When Al(CH₃)F₂* dissociation into AlF₂* and CH₃* on W(110) is calculated with harmonic transition-state theory on RPBE//rev-vdW-DF2 (remark: no saddle, as the path falls straight to the products), the log10 of the forward rate constant in s⁻¹ (200 °C) is 11.4, the log10 of the forward rate constant in s⁻¹ (300 °C) is 11.5, the log10 of the forward rate constant in s⁻¹ (400 °C) is 11.6, the log10 of the backward rate constant in s⁻¹ (300 °C, per site at unit coverages) is 9.5 and the log10 of the reaction probability per collision from the gas (300 °C) is 0.0. We ran harmonic transition-state theory on r²SCAN+rVV10//rev-vdW-DF2 on the reaction H2* → 2 H* on Si-terminated tetragonal MoSi2(112) precovered with 16.9 Si per nm² (slab cell with a surface area of 1.24 nm²) (remark: the same calculation in rev-vdW-DF2 missed its lab check on clean surfaces' barriers; the surface itself rearranges; the layer rearranges into a lower form than its reference; the layer has a lower arrangement that the search missed; counts from the reactant's rearranged layer) and found that its log10 of the forward rate constant in s⁻¹ (200 °C) is 3.5, its log10 of the forward rate constant in s⁻¹ (300 °C) is 4.7, its log10 of the forward rate constant in s⁻¹ (400 °C) is 5.5 and its log10 of the backward rate constant in s⁻¹ (300 °C, per site at unit coverages) is -6.5. We ran harmonic transition-state theory on optB88-vdW//rev-vdW-DF2 on the surface reaction SiH₂Cl₂_ads → SiHCl₂_ads + H_ads on CoSi(100), Co/Si termination (remark: the same calculation in rev-vdW-DF2 missed its lab check on barriers; it probably has a faster way to split) and found that its log10 of the forward rate constant in s⁻¹ (200 °C) is 10.3, its log10 of the forward rate constant in s⁻¹ (300 °C) is 10.8, its log10 of the forward rate constant in s⁻¹ (400 °C) is 11.2, its log10 of the backward rate constant in s⁻¹ (300 °C, per site at unit coverages) is 11.2 and its log10 of the reaction probability per collision from the gas (300 °C) is 0.0. When the reaction HCN* → CN* + H* on Si-terminated NbSi2(10-12) is calculated with harmonic transition-state theory on r²SCAN+rVV10//rev-vdW-DF2 (remark: the same calculation in rev-vdW-DF2 missed its lab check on barriers; the surface itself rearranges; the barrier may be far too high, as the path may not begin at the reactant's lowest pose), the log10 of the forward rate constant in s⁻¹ (200 °C) is 2.6, the log10 of the forward rate constant in s⁻¹ (300 °C) is 4.6, the log10 of the forward rate constant in s⁻¹ (400 °C) is 6.0, the log10 of the backward rate constant in s⁻¹ (300 °C, per site at unit coverages) is 6.7 and the log10 of the reaction probability per collision from the gas (300 °C) is 0.0. When CCHCHCCHO* dissociation into CCHCHC* and HCO* on Ir(111) is calculated with harmonic transition-state theory on RPBE//rev-vdW-DF2, the log10 of the forward rate constant in s⁻¹ (200 °C) is 6.2, the log10 of the forward rate constant in s⁻¹ (300 °C) is 7.4, the log10 of the forward rate constant in s⁻¹ (400 °C) is 8.2 and the log10 of the backward rate constant in s⁻¹ (300 °C, per site at unit coverages) is 3.6. We ran harmonic transition-state theory on optB88-vdW//rev-vdW-DF2 on the reaction Co(CH3N(CH2)CH2CH2N(CH3)CH3)Cl2* → CoCl2* + CH3N(CH2)CH2CH2N(CH3)CH3* on Al/Co-terminated CoAl(110) (remark: the same calculation in rev-vdW-DF2 missed its lab check on barriers; the barrier may be too low, as DFT didn't follow the whole path) and found that its log10 of the forward rate constant in s⁻¹ (200 °C) is 5.4, its log10 of the forward rate constant in s⁻¹ (300 °C) is 6.8, its log10 of the forward rate constant in s⁻¹ (400 °C) is 7.8 and its log10 of the backward rate constant in s⁻¹ (300 °C, per site at unit coverages) is 4.9. We ran harmonic transition-state theory on r²SCAN+rVV10//rev-vdW-DF2 on AlH(CH₃)I* -> AlH(CH₃)* + I* on γ-TiAl(110) with Al termination (remark: the same calculation in rev-vdW-DF2 missed its lab check on barriers; the slab's lower magnetic state isn't used) and found that its log10 of the forward rate constant in s⁻¹ (200 °C) is 11.7, its log10 of the forward rate constant in s⁻¹ (300 °C) is 11.8, its log10 of the forward rate constant in s⁻¹ (400 °C) is 11.9, its log10 of the backward rate constant in s⁻¹ (300 °C, per site at unit coverages) is 11.9 and its log10 of the reaction probability per collision from the gas (300 °C) is 0.0. We ran harmonic transition-state theory on optB88-vdW//rev-vdW-DF2 on loss of one H atom from adsorbed SiH₃CH₃ to the surface, forming SiH₂CH₃* and H*, on Si-terminated NiSi₂(111) (remark: the same calculation in rev-vdW-DF2 missed its lab check on barriers) and found that its log10 of the forward rate constant in s⁻¹ (200 °C) is 3.9, its log10 of the forward rate constant in s⁻¹ (300 °C) is 5.3, its log10 of the forward rate constant in s⁻¹ (400 °C) is 6.3, its log10 of the backward rate constant in s⁻¹ (300 °C, per site at unit coverages) is -0.1 and its log10 of the reaction probability per collision from the gas (300 °C) is -6.7. When loss of one H atom from adsorbed SiH₄ to the surface, forming SiH₃* and H*, on Si-terminated TaSi₂(101̄2) is calculated with harmonic transition-state theory on RPBE//rev-vdW-DF2, the log10 of the forward rate constant in s⁻¹ (200 °C) is 12.9, the log10 of the forward rate constant in s⁻¹ (300 °C) is 12.9, the log10 of the forward rate constant in s⁻¹ (400 °C) is 13.0, the log10 of the backward rate constant in s⁻¹ (300 °C, per site at unit coverages) is 9.2 and the log10 of the reaction probability per collision from the gas (300 °C) is -1.9. When the reaction CH3CH2CH2CH* → CH3CH2CH2C* + H* on Sc/Si-terminated ScSi(010) (axes c < a < b) is calculated with harmonic transition-state theory on optB88-vdW//rev-vdW-DF2 (remark: the same calculation in rev-vdW-DF2 missed its lab check on barriers; the program warned about an electronic state), the log10 of the forward rate constant in s⁻¹ (200 °C) is 5.1, the log10 of the forward rate constant in s⁻¹ (300 °C) is 6.4, the log10 of the forward rate constant in s⁻¹ (400 °C) is 7.4 and the log10 of the backward rate constant in s⁻¹ (300 °C, per site at unit coverages) is 3.6. We ran harmonic transition-state theory on optB88-vdW//rev-vdW-DF2 on Al(CH₂CHCH₂)(CH₃)₂(ads) → Al(CH₂CHCH₂)(CH₃)(ads) + CH₃(ads) on mixed-terminated (Al/Ni) NiAl(110) (remark: the same calculation in rev-vdW-DF2 missed its lab check on barriers) and found that its log10 of the forward rate constant in s⁻¹ (200 °C) is 7.5, its log10 of the forward rate constant in s⁻¹ (300 °C) is 8.3, its log10 of the forward rate constant in s⁻¹ (400 °C) is 9.0, its log10 of the backward rate constant in s⁻¹ (300 °C, per site at unit coverages) is 8.9 and its log10 of the reaction probability per collision from the gas (300 °C) is -0.1. When Pt(CH₂CHCH₂)₂* -> Pt(CH₂CHCH₂)(CH₂CHCH)* + H* on PtSi(011) with Si termination, in the b < a < c setting is calculated with harmonic transition-state theory on r²SCAN+rVV10//rev-vdW-DF2 (remark: the same calculation in rev-vdW-DF2 missed its lab check on barriers; the barrier may be too low, as DFT didn't follow the whole path), the log10 of the forward rate constant in s⁻¹ (200 °C) is 3.3, the log10 of the forward rate constant in s⁻¹ (300 °C) is 4.9, the log10 of the forward rate constant in s⁻¹ (400 °C) is 6.0, the log10 of the backward rate constant in s⁻¹ (300 °C, per site at unit coverages) is 0.6 and the log10 of the reaction probability per collision from the gas (300 °C) is 0.0. When Cl* + Si₂H₆* → HCl* + SiH₃SiH₂* on Ru/Si-terminated CsCl-type RuSi(110) is calculated with harmonic transition-state theory on r²SCAN+rVV10//rev-vdW-DF2 (remark: the same calculation in rev-vdW-DF2 missed its lab check on barriers; an adsorbate has partly split), the log10 of the forward rate constant in s⁻¹ (200 °C, per site at unit coverages) is 4.1, the log10 of the forward rate constant in s⁻¹ (300 °C, per site at unit coverages) is 5.8 and the log10 of the forward rate constant in s⁻¹ (400 °C, per site at unit coverages) is 6.8. We ran harmonic transition-state theory on RPBE//rev-vdW-DF2 on dissociation of adsorbed AlH₂(N(CH₃)₂) into adsorbed AlH(N(CH₃)₂) and an adsorbed H atom on the Al-terminated (100) surface of RuAl and found that its log10 of the forward rate constant in s⁻¹ (200 °C) is 4.7, its log10 of the forward rate constant in s⁻¹ (300 °C) is 6.2, its log10 of the forward rate constant in s⁻¹ (400 °C) is 7.2, its log10 of the backward rate constant in s⁻¹ (300 °C, per site at unit coverages) is 9.8 and its log10 of the reaction probability per collision from the gas (300 °C) is 0.0. We ran harmonic transition-state theory on optB88-vdW//rev-vdW-DF2 on the reaction SiClCH3* → CH3* + SiCl* on Ru(0001) (remark: the same calculation in rev-vdW-DF2 missed its lab check on barriers) and found that its log10 of the forward rate constant in s⁻¹ (200 °C) is 5.0, its log10 of the forward rate constant in s⁻¹ (300 °C) is 6.3, its log10 of the forward rate constant in s⁻¹ (400 °C) is 7.2 and its log10 of the backward rate constant in s⁻¹ (300 °C, per site at unit coverages) is 6.2. We ran harmonic transition-state theory on optB88-vdW//rev-vdW-DF2 on the reaction CH3CCHC(CH3)O* → CH3CCHCCH3* + O* on Al/Rh-terminated RhAl(110) (remark: the same calculation in rev-vdW-DF2 missed its lab check on barriers) and found that its log10 of the forward rate constant in s⁻¹ (200 °C) is 8.5, its log10 of the forward rate constant in s⁻¹ (300 °C) is 9.2, its log10 of the forward rate constant in s⁻¹ (400 °C) is 9.7 and its log10 of the backward rate constant in s⁻¹ (300 °C, per site at unit coverages) is 4.4.